crystal  symmetry  functional  result
Cu5Zn  C2/m  DFT-r2SCAN  Bader volume averaged over Cu sites 11.8 Å3; Bader volume averaged over Zn sites 11.6 Å3
TiNi3Ga2  P-3m1  DFT-r2SCAN  Bader partial charge averaged over Ti sites 1.41 e; Bader partial charge averaged over Ni sites -0.57 e; Bader partial charge averaged over Ga sites 0.15 e
cubic MgNbMn4  F-43m  DFT-r2SCAN  log-log slope of magnetic moment versus volume 2.13; bulk modulus B 60.2 GPa
monoclinic C28H32CdO9  C2  r2SCAN+rVV10  formation energy from the elements -0.3 eV atom⁻¹